formula, symmetry, method, remark, ΔE_f [eV atom⁻¹]
KPb2Cl5, P21/c, DFT-r2SCAN, it relaxed far from the starting structure, -1.62